Calculated properties

Compound; Case; Method; Remark; Result
bare Si(100) in the p(2×2) buckled-dimer reconstruction; "surface Si atom (bonded to 3 Si, and to O of the adsorbate; 1.4 Å below the adsorbate-free surface's top heavy atom) beside reacted N2O (split into N2 (with no bond to the surface) and O (on Si)), surface coverage 0.85 nm⁻²"; PBEsol ΔSCF on r2SCAN+rVV10 geometries; other products may be lower; "core-level Si 2p3/2 binding energy (from the vacuum level of the adsorbate-free surface, calibrated to one measured line) 105.05 eV; core-level Si 2p3/2 binding-energy shift (relative to the substrate's own line) 0.71 eV"
amorphous SiO₂ with 4.1 Si-CH₃ groups/nm²; "surface Si atom (bonded to 2 O and C, and to F of the adsorbate; 1.9 Å below the adsorbate-free surface's top heavy atom) beside reacted F2 (split into F (on Si) and CH3F (with CH3 from the slab, with no bond to the surface)), surface coverage 0.69 nm⁻²"; r2SCAN ΔSCF on r2SCAN+rVV10 geometries; "its lab check passed, but had no case like this; one small patch, and a learned potential made the glass; other products may be lower"; "core-level Si 2p3/2 binding energy (from the vacuum level of the adsorbate-free surface, calibrated to one measured line) 107.72 eV; core-level Si 2p3/2 binding-energy shift (relative to the substrate's own line) -0.37 eV; initial-state part of the Si 2p3/2 shift (relative to the substrate's own line) -0.49 eV; final-state (screening) part of the Si 2p3/2 shift (relative to the substrate's own line) 0.12 eV"
bare CoSi2(111), ending in a Si-Co-Si trilayer; "surface Si atom (bonded to 3 Co and 2 Si, and to C and W of the adsorbate; 0.1 Å below the adsorbate-free surface's top heavy atom) beside intact adsorbed W(CO)6, coverage 0.91 per nm²"; r2SCAN ΔSCF on r2SCAN+rVV10 geometries; "its lab check passed, but had no case like this; partly dissociated, with a bond stretched by over 18%; at best metastable, as a reacted form is lower"; "core-level Si 2p3/2 binding energy (from the Fermi level, calibrated to one measured line) 99.33 eV; core-level Si 2p3/2 binding-energy shift (relative to the substrate's own line) -0.06 eV; initial-state part of the Si 2p3/2 shift (relative to the substrate's own line) -0.01 eV; final-state (screening) part of the Si 2p3/2 shift (relative to the substrate's own line) -0.05 eV"
amorphous Al₂O₃ with 7.2 OH groups/nm²; Si atom (bonded to 3 H and Cl, and to O of the surface) of intact adsorbed SiH3Cl, surface coverage 0.90 nm⁻²; PBEsol ΔSCF on r2SCAN+rVV10 geometries; "its lab check passed, but had no case like this; one small patch, and a learned potential made the glass; the surface is metastable, as it has a lower form; a bond of the surface opens"; core-level Si 2p3/2 binding energy (from the vacuum level of the adsorbate-free surface, calibrated to one measured line) 106.36 eV